Computed values

| compound | space group | system | functional | result |
|---|---|---|---|---|
| AgAlSeTe | Cc | -2.4% (001) biaxial strain | DFT (PBE) | E_strain 5.144 meV/atom; average in-plane stress (tensile positive) -1.232 GPa |
| MnFePtNi5 | Immm | uniaxial [001] strain of -1% | SevenNet-0 (machine-learned potential) | E_strain 0.429 meV/atom; stress along the uniaxial loading direction (positive for tension) -1.091 GPa |